Calculated properties

step SiH$_{4}$* + Cl* → SiH$_{3}$* + HCl* on Ir(111) with a preadsorbed Cl coverage of 7.8 nm⁻², 1.03 nm² surface supercell
functional: RPBE//rev-vdW-DF2
remark: a pose with a barely broken bond is lower; an adsorbed state may be short-lived; only a state on top of the layer, and a chemisorbed one may have been missed; it may split as it lands; the search may have missed a lower arrangement of the layer; only an estimate, as no saddle converged
energy barrier measured from the isolated adsorbed reactants: 0.16 eV